First-principles data

Crystal	Space group	Theory	Calculated shift in the Kohn–Sham gap upon conversion to the chalcopyrite polymorph [eV]	(V<sub>chalcopyrite</sub> − V<sub>original</sub>)/V<sub>original</sub> [%]
delafossite copper gallium oxide	#166	the relaxation of a second structure type (r2SCAN)	-1.30	7.7